detailed balance with unit sticking on r²SCAN+rVV10//rev-vdW-DF2 predicts that Al(CH3CH(CH2)CH3)2Cl adsorbed on Al-terminated θ-CuAl2(001) (remark: the same calculation in rev-vdW-DF2 missed its lab check on binding energies) has a log10(k_des/s⁻¹) at 200 °C of 1.1, a log10(k_des/s⁻¹) at 300 °C of 4.1 and a log10(k_des/s⁻¹) at 400 °C of 6.1.
RPBE//rev-vdW-DF2 gives the reaction Rh(acac)3(g) + 5 AlH(CH3)2(g) → RhAl(s) + 4 AlH2(CH3)(g) + 3 CH2CCHCCH(g) + 3 HCHO(g) + 3 CO(g) + 9 H2(g) (acac: acetylacetonate) (remark: this method missed its lab check, putting depositions too far uphill) a ΔEel for the reaction of 19.54 eV, a ΔG_rxn (200 °C, each gas at 1 bar) of 5.95 eV, a ΔG_rxn (300 °C, each gas at 1 bar) of 3.69 eV and a ΔG_rxn (400 °C, each gas at 1 bar) of 1.43 eV.
ωB97M-V//r²SCAN+rVV10 gives the reaction O-H* + Mo(NtBu)2(NMe2)2 → O-Mo(NtBu)(NHtBu)(NMe2)2* (Mo(NtBu)2(NMe2)2 = bis(tert-butylimido)bis(dimethylamido)molybdenum) on methylated amorphous SiO2 (a model of SiOCH), with 2.8 Si-CH3 and 1.4 OH per nm² (1.45 nm² cell) (remark: r2SCAN+rVV10 missed its lab check on barriers; one patch of a glass that a learned potential made; the slab may have a lower form) an activation barrier from the adsorbed state of 0.49 eV and a transition-state energy relative to the separated reactants of -0.62 eV.
B2GP-PLYP-D3(BJ)//ωB97X-D3(BJ) predicts that the gas-phase dissociative ionization e⁻ + AlH(OEt) → AlH + OEt⁺ (rearranged) + 2 e⁻ (remark: not checked against measurements) has a thermochemical onset at 0 K of 9.78 eV.
r²SCAN+rVV10 gives the reaction SiH3* + H* → SiH4(g) (recombinative desorption) at an adatom and the nearest rest atom (N-SiH3 and Ga-H) on GaN(0001)-2x2 (N adatoms, otherwise H-covered) (slab model with a 1.05 nm² lateral cell) (remark: not checked against measurements) an overall reaction energy, products separated of 3.55 eV, a reaction energy, final state = products on the surface before desorption of 3.01 eV and an E_des of the gaseous product of 0.54 eV.
HSE06-D3//r²SCAN+rVV10 gives SiMe2(NMe2)2 adsorbed on bare AlN(10-10) (coverage 1.08 per nm², reacted: split into SiC4H12N (on Al and N) and C2H6N (on Al), 1 Si-N bond opened) (remark: not checked against measurements; other products may be lower) a reactive adsorption energy E_ads vs. gas-phase adsorbate (more negative = stronger binding) of -4.41 eV.
r²SCAN ΔSCF on r²SCAN+rVV10 geometries gives a C atom (bonded to 2 H and 2 C; one of 2 alike) of intact adsorbed BuNH2 on clean Cu(111) (adsorbed at a surface density of 1.14 × 10¹⁴ per cm²) (remark: its lab check passed, but had no case like this; the hole is probably overscreened in this small cell) a C 1s core-level binding energy relative to EF (calibrated against one experimental peak) of 285.10 eV.
DFT (r2SCAN) predicts that As on the Al site (As_Al) in B3 aluminum arsenide (defect charge of +2) (remark: such values missed their lab check, which had only other elements) has an initial-state Al 2p core-level binding-energy shift relative to the perfect crystal, averaged over 11 atoms 4.1 Å from the defect center of 0.65 eV.
PBEsol on HSE06 geometries predicts that a Si dangling bond (backed by three O) (charge 0; spin moment 1 μB; 4.6 Å into the amorphous SiO2 from the interface at the Si face (0001) of 4H-SiC; nearest its centre are Si at 0.0 Å, O at 1.6 Å and O at 1.6 Å) in a stack of SiO2/4H-SiC structure with polar interfaces (remark: atoms' shifts narrowly missed their lab check; one small model of the interface) has a defect-induced Si 2p BE shift in the initial-state approximation (one atom, 0.0 Å from the defect center) of 0.28 eV, a defect-induced O 1s BE shift without final-state effects (mean of 2 atoms 1.6 Å from the defect center) of 0.09 eV, a defect-induced O 1s BE shift in the initial-state approximation (one atom, 1.7 Å from the defect center) of 0.08 eV, a defect-induced O 1s BE shift in the initial-state approximation (one atom, 2.7 Å from the defect center) of 0.04 eV, a defect-induced Si 2p BE shift without final-state effects (mean of 2 atoms 2.8 Å from the defect center) of 0.02 eV and a defect-induced Si 2p BE shift in the initial-state approximation (one atom, 3.1 Å from the defect center) of 0.02 eV.
ωB97M-V/SMD//B3LYP-D4 with 12 explicit outer waters gives [InF2(H2O)4]+ (solvent: water) (octahedral, spin multiplicity 1) a total outer-water charge (IAO) of 0.46 e.
transition-state theory on r²SCAN+rVV10 predicts that the reaction C4H12NSi* + H2 → C4H13NSi + H* at a full inhibitor layer of bis(dimethylamino)dimethylsilane (bound by SiMe2(NMe2)2 + H* → SiC4H12N* + C2H7N; 1.8 per nm²) on amorphous Al2O3 with 7.2 OH/nm² (surface cell area 1.11 nm², p = 10 Pa) (remark: this method missed its lab check on layers' densities and losses; one patch of a glass that a learned potential made; the slab has a lower form; with estimated vibrations) has a log10 of the forward prefactor in s⁻¹ at 250 °C, with the adsorbed state as the initial state of 13.2 and a decadic logarithm of the rate coefficient in s⁻¹ for reaction out of the adsorbed state at 250 °C of -11.2.
DFT (r2SCAN) predicts that an O atom (bonded to 2 Ga and 1 Zn; 2.89 Å from the defect) at an O vacancy (charge 0; the missing O was bonded to 3 Ga; nearest metals Ga at 1.4 Å, Ga at 1.6 Å, Ga at 2.3 Å, Ga at 3.4 Å and Zn at 3.4 Å) in amorphous Ga-Zn oxide (Ga:Zn = 2:1) (remark: not checked against measurements; a learned potential made the glass; with the core hole its sign may differ) has an initial-state chemical shift of the O 1s binding energy from its mean in the defect-free film of 0.91 eV and an initial-state contribution to the O 1s binding energy shift, referenced to the same atom with no defect present of 0.21 eV.